{"compound": "YGa2", "space_group": "P6/mmm, no. 191", "system": "r2SCAN lattice parameters and atomic positions", "method": "PBEsol + Boltzmann transport with a constant mean free path", "remark": "the same calculation in r2SCAN missed its lab check; the lattice has imaginary phonons at 295 K in one or more functionals", "ordinary low-field Hall coefficient RH for B ∥ a at 295 K (negative for electrons) [×10⁻¹⁰ m³/C]": 0.959, "ordinary Hall resistivity per unit field ρH/B at 295 K for weak B along c (negative for electron-like conduction) [×10⁻¹⁰ m³/C]": 1.74, "ordinary RH at 295 K (low-field limit, directional average, negative if electron-like) [×10⁻¹⁰ m³/C]": 1.22}
{"compound": "Na2Ca2Ta3O10", "space_group": "I4/mmm, no. 139", "system": "r2SCAN lattice parameters and atomic positions", "method": "r2SCAN with spin–orbit coupling + Boltzmann transport with a constant mean free path", "remark": "the same calculation in r2SCAN missed its lab check; the mean Hall coefficient's sign depends on the scattering that is assumed; may not be converged; so anisotropic that a polycrystal's value can lie far from the mean; numerically unsure, as it hardly conducts in one direction", "ordinary low-field Hall coefficient RH for B ∥ a at 295 K (negative for electrons) [×10⁻¹⁰ m³/C]": -47.1, "ordinary Hall resistivity per unit field ρH/B at 295 K for weak B along c (negative for electron-like conduction) [×10⁻¹⁰ m³/C]": -14.2, "ordinary RH at 295 K (low-field limit, directional average, negative if electron-like) [×10⁻¹⁰ m³/C]": -36.1}
{"compound": "SrPdTl2", "space_group": "Cmcm", "system": "r2SCAN structure, axes a < c < b", "method": "r2SCAN + Boltzmann transport with a constant relaxation time", "remark": "this method missed its lab check on Hall coefficients for a constant mean free path; a component's sign depends on the scattering that is assumed", "ordinary low-field Hall coefficient RH for B ∥ a at 295 K (negative for electrons) [×10⁻¹⁰ m³/C]": -1.41, "ordinary Hall effect (OHE) coefficient in a weak b-axis magnetic field at 295 K (negative for electrons) [×10⁻¹⁰ m³/C]": 1.08, "ordinary Hall resistivity per unit field ρH/B at 295 K for weak B along c (negative for electron-like conduction) [×10⁻¹⁰ m³/C]": 0.192, "ordinary RH at 295 K (low-field limit, directional average, negative if electron-like) [×10⁻¹⁰ m³/C]": -0.044}
{"compound": "K3Au5Tl", "space_group": "Imma, no. 74", "system": "relaxed using the r2SCAN functional, a the shortest axis and b the longest", "method": "r2SCAN with spin–orbit coupling + Boltzmann transport with a constant mean free path", "remark": "the same calculation in r2SCAN missed its lab check", "ordinary low-field Hall coefficient RH for B ∥ a at 295 K (negative for electrons) [×10⁻¹⁰ m³/C]": -23.9, "ordinary Hall effect (OHE) coefficient in a weak b-axis magnetic field at 295 K (negative for electrons) [×10⁻¹⁰ m³/C]": -15.2, "ordinary Hall resistivity per unit field ρH/B at 295 K for weak B along c (negative for electron-like conduction) [×10⁻¹⁰ m³/C]": -7.53, "ordinary RH at 295 K (low-field limit, directional average, negative if electron-like) [×10⁻¹⁰ m³/C]": -15.5}
{"compound": "AlB2-type ZrB2", "method": "r2SCAN + Boltzmann transport with electron-phonon scattering", "remark": "this method missed its lab check on Hall coefficients for a constant mean free path", "ordinary low-field Hall coefficient RH for B ∥ a at 295 K (negative for electrons) [×10⁻¹⁰ m³/C]": -23.5, "ordinary Hall resistivity per unit field ρH/B at 295 K for weak B along c (negative for electron-like conduction) [×10⁻¹⁰ m³/C]": -13.5, "ordinary RH at 295 K (low-field limit, directional average, negative if electron-like) [×10⁻¹⁰ m³/C]": -20.2, "phonon-limited μH at 295 K (from directional averages) [cm2/V·s]": 400}
{"compound": "Ti2Sn3", "space_group": "Cmce, no. 64", "system": "relaxed using the r2SCAN functional, a the shortest axis and b the longest", "method": "LAK + Boltzmann transport with a constant mean free path", "remark": "the same calculation in r2SCAN missed its lab check; the mean Hall coefficient's sign depends on the scattering that is assumed; so anisotropic that a polycrystal's value can lie far from the mean", "ordinary low-field Hall coefficient RH for B ∥ a at 295 K (negative for electrons) [×10⁻¹⁰ m³/C]": 10.5, "ordinary Hall effect (OHE) coefficient in a weak b-axis magnetic field at 295 K (negative for electrons) [×10⁻¹⁰ m³/C]": 6.47, "ordinary Hall resistivity per unit field ρH/B at 295 K for weak B along c (negative for electron-like conduction) [×10⁻¹⁰ m³/C]": -4.75, "ordinary RH at 295 K (low-field limit, directional average, negative if electron-like) [×10⁻¹⁰ m³/C]": 4.08}
{"compound": "SrPtAs", "space_group": "P6_3/mmc, no. 194", "system": "r2SCAN lattice parameters and atomic positions", "method": "r2SCAN with spin–orbit coupling + Boltzmann transport with a constant mean free path", "remark": "the same calculation in r2SCAN missed its lab check; so anisotropic that a polycrystal's value can lie far from the mean", "ordinary low-field Hall coefficient RH for B ∥ a at 295 K (negative for electrons) [×10⁻¹⁰ m³/C]": 8.41, "ordinary Hall resistivity per unit field ρH/B at 295 K for weak B along c (negative for electron-like conduction) [×10⁻¹⁰ m³/C]": 4.87, "ordinary RH at 295 K (low-field limit, directional average, negative if electron-like) [×10⁻¹⁰ m³/C]": 7.23}
{"compound": "Sc2RuIn", "space_group": "P4/mmm, no. 123", "system": "r2SCAN lattice parameters and atomic positions", "method": "r2SCAN + Boltzmann transport with a constant relaxation time", "remark": "this method missed its lab check on Hall coefficients for a constant mean free path", "ordinary low-field Hall coefficient RH for B ∥ a at 295 K (negative for electrons) [×10⁻¹⁰ m³/C]": 2.64, "ordinary Hall resistivity per unit field ρH/B at 295 K for weak B along c (negative for electron-like conduction) [×10⁻¹⁰ m³/C]": 6.12, "ordinary RH at 295 K (low-field limit, directional average, negative if electron-like) [×10⁻¹⁰ m³/C]": 3.80}
{"compound": "Mg3Ru2", "space_group": "P4132", "system": "r2SCAN structure", "method": "HSE06 + Boltzmann transport with a constant mean free path", "remark": "the same calculation in r2SCAN missed its lab check; the mean Hall coefficient's sign depends on the scattering that is assumed", "ordinary Hall effect (OHE) coefficient at 295 K (weak field, negative for electrons) [×10⁻¹⁰ m³/C]": 4.26}
{"compound": "MoP2", "space_group": "Cmc21", "system": "r2SCAN structure, axes a < c < b", "method": "HSE06 + Boltzmann transport with a constant relaxation time", "remark": "the same calculation in r2SCAN missed its lab check on Hall coefficients for a constant mean free path; a component's sign depends on the scattering that is assumed; so anisotropic that a polycrystal's value can lie far from the mean", "ordinary low-field Hall coefficient RH for B ∥ a at 295 K (negative for electrons) [×10⁻¹⁰ m³/C]": -58.9, "ordinary Hall effect (OHE) coefficient in a weak b-axis magnetic field at 295 K (negative for electrons) [×10⁻¹⁰ m³/C]": -23.9, "ordinary Hall resistivity per unit field ρH/B at 295 K for weak B along c (negative for electron-like conduction) [×10⁻¹⁰ m³/C]": -64.3, "ordinary RH at 295 K (low-field limit, directional average, negative if electron-like) [×10⁻¹⁰ m³/C]": -49.0}
{"compound": "Nb3Be2", "space_group": "P4/mbm, no. 127", "system": "r2SCAN lattice parameters and atomic positions", "method": "LAK + Boltzmann transport with a constant relaxation time", "remark": "the same calculation in r2SCAN missed its lab check on Hall coefficients for a constant mean free path", "ordinary low-field Hall coefficient RH for B ∥ a at 295 K (negative for electrons) [×10⁻¹⁰ m³/C]": 1.10, "ordinary Hall resistivity per unit field ρH/B at 295 K for weak B along c (negative for electron-like conduction) [×10⁻¹⁰ m³/C]": 2.45, "ordinary RH at 295 K (low-field limit, directional average, negative if electron-like) [×10⁻¹⁰ m³/C]": 1.55}
{"compound": "CaPd5", "space_group": "P6/mmm", "system": "r2SCAN structure", "method": "LAK + Boltzmann transport with a constant relaxation time", "remark": "the same calculation in r2SCAN missed its lab check on Hall coefficients for a constant mean free path; the mean Hall coefficient's sign depends on the scattering that is assumed", "ordinary low-field Hall coefficient RH for B ∥ a at 295 K (negative for electrons) [×10⁻¹⁰ m³/C]": -1.64, "ordinary Hall resistivity per unit field ρH/B at 295 K for weak B along c (negative for electron-like conduction) [×10⁻¹⁰ m³/C]": 0.203, "ordinary RH at 295 K (low-field limit, directional average, negative if electron-like) [×10⁻¹⁰ m³/C]": -1.02}